Calculated properties

MgSe2 [C2/m], (010) surface, 8.9 Å film by DFT-PBEsol -> VBM depth below vacuum 4.94 eV
Zr₄NiZn₃ (1 1 0) [P4/mmm], d_slab = 11.5 Å by DFT-r2SCAN -> mean NN distance 2.759 angstrom, film thickness t from the outermost nuclear positions 9.408 angstrom, closest atom–atom distance 2.542 angstrom
Ti₄CoPd [P4/mmm] by DFT-r2SCAN -> cell length a 3.036 angstrom, lattice parameter c 9.876 angstrom, ρ_calc 6.511 g/cc, mean NN distance 2.667 angstrom, closest atom–atom distance 2.606 angstrom
IrPt [I4₁/amd] by DFT (LDA) -> electronic DOS in a window of about ±0.2 eV centered on the Fermi energy 1.192 states/eV per atom, mean carrier speed at the Fermi energy 4.378 10⁵ m/s
SrNi₂Ga₂ [Fddd] by DFT-HSE06 -> calculated energy gap 0.00 eV
IrCoGa2 [P4/mmm], (110) surface, 4.2 Å film by r2SCAN+rVV10 -> surface energy per unit area 1.78 J/m2
Pt₅GaP [P4/mmm] by r2SCAN+SOC -> electronic DOS in a window of about ±0.4 eV centered on the Fermi energy 0.212 states/eV per atom
In₅Se₆ [C2/m], substitutional chlorine impurity at the selenium site (site 2 of 2), 5.56% Cl substitution by DFT-PBEsol -> electronic DOS in a window of about ±0.4 eV centered on the Fermi energy 0.244 states/eV per atom